First-principles data

cubic magnesium monoxide (Fm-3m, cubic), aluminum–titanium defect pair (Al(Mg)–Ti(Mg)), charge +1, spin 1, about C2v symmetry, nucleus: O with 5 Mg at 2.08 to 2.12 Å and 1 Ti at 2.14 Å, 2.14 Å from the atom with the most spin, mean of 2 alike / r2SCAN on HSE06 geometries / atomic spin population (Voronoi partitioning): 0.036 electrons
polar orthorhombic (Pca21) Hf0.5Zr0.5O2 with Zn on 3.12% of the cation sites and compensating vacancies on 1.56% of the O sites, (111) film at +2% biaxial strain, one quasi-random Zr16Hf15ZnO63 cell, uniform polarization reversal with oxygen crossing the cation planes, through Pbcm / r2SCAN+rVV10 / V‡ per cation site: 33.75 Å³ / calculated bandgap (at the transition state): 3.8 eV
cubic scandium sesquioxide (Ia-3, cubic), aluminum–hydrogen defect pair (Al(Sc)–H(i)), charge +1, C1 symmetry, local vibrational mode: the highest of 3, mainly a stretch of O-H / DFT-r2SCAN (remark: rough, as the stretch pulls hard on its neighbours) / Δω_harm (H→D at the defect): -872.9 1/cm / harmonic frequency ratio r = ω(H)/ω(D) for deuterium substitution of the defect's hydrogen: 1.372 / Δω_harm (¹⁶O → ¹⁸O at an O site 0.99 Å from the defect H): -10.7 1/cm
cubic boron monoarsenide, niobium substitutional on boron (Nb(B)) / DD-RSH-CAM / nearest-neighbour distance d_NN of Nb (neighbour: B), charge -2: 2.11 Å / off-center distance of the Nb dopant, charge state -2: 2.07 Å